In2Cu2Pd2TiZr in No. 115 / HSE06 / lowest optical phonon at the zone centre (negative if imaginary) 40.18 cm⁻¹
Na2AuH5 in I4mm / AFQMC / cohesive energy 2.305 eV/atom
Y3GaN in Pm-3m / SCAN / volume 21.1 Å³ per atom
MgGeP2 in I-42d, +1% biaxial strain in the (100) plane / HISS+SOC / calculated smallest direct gap 2.419 eV / energy relative to the unstrained cell 1.541 meV/atom / mean in-plane stress, positive in tension 1.125 GPa [expt.: unstrained MgGeP2 (sphalerite, F-43m): band gap 2.0 eV]
MgGa2GeN4 in Pmm2 / LDA / mean electron mass 0.20 electron masses
silver hexafluorotantalate (AgTaF6) in No. 132 / GW (G₀W₀@HSE06) / calculated band gap 7.80 eV
yttrium hafnate (Y2Hf2O7) in No. 12 / PBEsol / shear modulus (Hill average) 30.38 GPa / Young's modulus (Hill average) 83.58 GPa / Poisson's ratio (Hill average) 0.376 / longitudinal speed of sound in a polycrystal 4.982 km/s / transverse speed of sound in a polycrystal 2.224 km/s
MoRh3Al2 in P4/mmm / HSE06 / lowest optical phonon at the zone centre (negative if imaginary) 118.8 cm⁻¹
GaCuPt2 in No. 123 / PET-OMat-S (machine-learned potential) (remark: without LO-TO splitting) / top optical phonon 203 cm⁻¹
AuGeSb in No. 198 / HSE06 / longitudinal speed of sound in a polycrystal 3.694 km/s / transverse speed of sound in a polycrystal 1.864 km/s / elastic Debye temperature 221.9 K
HgSnS2 in No. 160 / PET-OMAD-S (machine-learned potential) (remark: without LO-TO splitting) / top optical phonon 295 cm⁻¹
Li4Cl3Br in Pm-3m / PBEsol (remark: without LO-TO splitting) / top optical phonon 303 cm⁻¹